Simulation summary

GW (G0W0@PBEsol) predicts that WMo3Te2S6 [Pm, #6] has a calculated E_g of 1.1 eV.
HSE06 hybrid DFT predicts that a (110)-oriented InN surface [F-43m, #216] (thickness t = 14.1 Å) has a calculated E_g of 1.0 eV. Experiment gives bulk InN (zincblende, F-43m) a band gap of 0.61 eV (direct).
PBE+D3(BJ) gives GeSiO4 [Pmn21] a calculated E_g of 2.8 eV.
revPBE predicts that SrHg [R-3m, #166] has a calculated E_g of 0.0 eV.
DFT (PBEsol) predicts that a (11-20)-oriented AlBN2 surface [P3m1, #156] (thickness t = 7.1 Å) has a calculated E_g of 2.5 eV.
DFT (PBEsol) predicts that Ga4P2NAs [Ima2, #46] has a calculated E_g of 0.0 eV.
DFT (PBEsol) gives a (10-10)-oriented delta′-NbN surface (thickness t = 10.1 Å) a calculated E_g of 0.0 eV. When bulk NbN (δ, cubic, Fm-3m) is measured, the band gap is 0 eV (a metal, no gap).
DFT (PBE) predicts that the (11-20) surface of Si3C [P3m1] (3.4 Å film) has a calculated E_g of 0.2 eV.
HSE06@PBE predicts that In2AlSb3 [P3m1] has a calculated E_g of 0.8 eV.
HSE06@PBE gives CsReN2F2 [C2/c, #15] a calculated E_g of 2.0 eV.
r2SCAN meta-GGA predicts that PdNiIn3 [P3m1, #156] has a calculated E_g of 0.0 eV.
DFT (PBE) gives Ru2IrNi2Al5 [P4mm] a calculated E_g of 0.0 eV.